First-principles data

crystal	case	method	remark	net Bader charge of the ruthenium atom in the ground state [e]	Bader charge on Ru in the core-hole state, including the charge of the hole [e]
0.25 ML O(hcp)/Ru(0001)-(2×2)	surface Ru atom (bonded to 9 Ru, and to C of the adsorbate; 1.1 Å below the adsorbate-free surface's top heavy atom) beside reacted CF (split into CO (with O from the slab, on Ru) and F (on Ru)), coverage = 0.99/nm2	r2SCAN on r2SCAN+rVV10 geometries	other products may be lower	0.09	-0.22